Calculations on AlMn$_4$Nb$_2$Ti (P4/mmm) (double counting: fixed, bands: pbesol, kelvin: 600) with PBEsol+DMFT at 600 K with a fixed double counting yield a relative DMFT spectral weight of the magnetic ions at the poorer gap edge (taken as 0 for no gap or a gap set by a wide band) of 0.00 %.
With r2SCAN+rVV10, we obtain for Mn2HfSe4 (P2/m) a volume per atom of 22.0 Å³/atom.